With ωB97X-D3(BJ), we obtain for the reactant-side complex (gas-phase protolysis, RhCl2I + HI → RhClI2 + HCl) (triplet) a Rh-Cl internuclear distance for the bond broken in going from reactants to products of 2.25 Å, a rhodium-chlorine bond order from Mayer analysis for the bond that the reaction breaks of 0.93, a H-I internuclear distance for the bond broken in going from reactants to products of 1.61 Å, a hydrogen-iodine bond order from Mayer analysis for the bond that the reaction breaks of 0.95, a Rh–I distance (bond formed in the reaction) of 2.65 Å and a Rh-I MBO (bond formed on reaction) of 0.54.
Calculations on the gas-phase RhCl3 + GeH3 → RhCl2 + GeH3Cl abstraction transition state (doublet path, step 1 of 2) with ωB97X-D3(BJ) yield a Rh-Cl internuclear distance for the bond broken in going from reactants to products of 2.26 Å, a rhodium-chlorine bond order from Mayer analysis for the bond that the reaction breaks of 0.79, a Ge–Cl distance (bond formed in the reaction) of 2.38 Å and a Ge-Cl MBO (bond formed on reaction) of 0.54.
With ωB97X-D3(BJ), we obtain for the gas-phase protolysis Rh(EtCp)(cod) + HCl → Rh(cod)Cl + EtCpH (EtCpH: 1-ethylcyclopentadiene, cod: 1,5-cyclooctadiene) a d(Rh–Cl) of the new bond in the first product of 2.27 Å, a MBO of the newly formed Rh–Cl bond in product 1 of 0.83, a partial atomic charge (Hirshfeld) on Rh in product 1 of 0.36 e, a newly formed H–C bond distance in product 2 of 1.11 Å and a MBO of the newly formed H–C bond in product 2 of 0.92.